Simulation summary

- Ti5CrGa2 (P-4m2): DFT (r2SCAN) DOS at the Fermi level 0.89 per eV per atom
- Sc$_3$Ni$_4$As$_4$ (Immm): DFT (r2SCAN) DOS at the Fermi level 0.36 per eV per atom
- Ti$_2$AlC (R$\bar{3}$m): DFT (r2SCAN) DOS at the Fermi level 0.31 per eV per atom
- Pd$_3$Sn$_2$Se$_2$ (R$\bar{3}$m): DFT (r2SCAN) DOS at the Fermi level 0.51 per eV per atom